| Compound | Space group | System | Functional | Result |
|---|---|---|---|---|
| LaAu$_{2}$GaSi (lanthanum gold gallium silicide) | P4/nmm | (1 0 0) surface plane, 8.7 Å thick film | r²SCAN | calculated band gap 0.0 eV |
| Ba3SrSe3Te | Immm | - | PET-OMAD-S (machine-learned potential) | cell volume per atom 36 Å³ per atom |
| Sc3Zn7Ga2 | C2/m | (100) surface, 12.7 Å film | HSEsol | electronic density of states near the Fermi level (within about 0.2 eV) 0.478 states/eV per atom |
| Ti-Pt-Zn compound Ti$_{5}$PtZn$_{2}$ | I4/mmm | (1 0 0) surface plane, 5.7 Å thick film | HSE06 | vacuum work function 4.1 eV |